{"formula": "monoclinic BiNaBaS3", "sg": "P2_1/m, no. 11", "xc": "r²SCAN", "average Na-site bond length (6 nearest neighbors) [Å]": 2.781}
{"formula": "monoclinic In2TlNaICl3", "sg": "Pm, no. 6", "xc": "PBEsol", "average Na-site bond length (6 nearest neighbors) [Å]": 3.073}
{"formula": "monoclinic disodium dichromate (Na2Cr2O7)", "sg": "C2/m, no. 12", "xc": "r²SCAN", "average Na-site bond length (6 nearest neighbors) [Å]": 2.400}
{"formula": "Na2InNiF8", "sg": "P2/m", "xc": "rev-vdW-DF2", "average Na-site bond length (6 nearest neighbors) [Å]": 2.264}
{"formula": "Na5HF4", "sg": "C2/m", "xc": "r²SCAN", "average Na-site bond length (6 nearest neighbors) [Å]": 2.305}